{"formula": "a free-standing (-201) film of 6 cation layers cut from β (C2/m) Ga2O3", "case": "indexed on a 12.2 × 3.0 × 5.8 Å cell, 2×1 cell, with 1 × (O replaced by 2 F) on each face per 45 Å² cell", "xc": "r²SCAN+rVV10", "remark": "not checked against measurements", "longitudinal surface stress along the 6.08 Å edge of the surface cell (negative if compressive) [N/m]": -1.28, "transverse surface stress (90° to the 6.08 Å cell axis, tensile > 0) [N/m]": -0.26, "magnitude of the surface shear stress along the 6.08 Å cell edge [N/m]": 0.06}